Computed values

4H-SiC, B-Ge pair (B_C–Ge_Si), 4H polytype, charge -1, on the C site with 4 Si at 1.89 Å and the Si site with 4 C at 1.89 to 1.90 Å, atom: B with 3 Si at 1.90 Å and 1 Ge at 1.95 Å, part of the defect; PBEsol ΔSCF on r2SCAN geometries (remark: such values missed their lab check, which had only other elements); ΔE_B(B 1s) relative to B_Si (q = -1): -3.50 eV
bare monoclinic HfO2(001), B atom (bonded to 4 H and B; 1.8 Å above the adsorbate-free surface's top heavy atom) of intact adsorbed B2H6, coverage 0.95 per nm²; r2SCAN ΔSCF on r2SCAN+rVV10 geometries (remark: not checked against measurements; the surface is metastable, as it has a lower form; at best metastable, as a reacted form is lower; a bond of the surface opens); B 1s core-electron binding energy shift (ΔCEBE) relative to B bound to 4 H and B in an isolated B₂H₆ molecule: -0.45 eV; B 1s chemical shift in the initial-state approximation, referenced to boron bonded to 4 H and one B in the free B₂H₆ molecule: 1.30 eV; ΔBE_final-state(B 1s) vs. B bonded to 4 H and B in B₂H₆(g): -1.75 eV